crystal  theory  shortest bond from adsorbate N to surface Cu [Å]  shortest bond from adsorbate O to surface Cu [Å]  C-C bond length within the adsorbate [Å]  longest C-N bond length within the adsorbate [Å]  C-O bond length within the adsorbate [Å]
CH3C(N)NCHO/Cu(111)  rev-vdW-DF2  1.95  2.12  1.50  1.40  1.26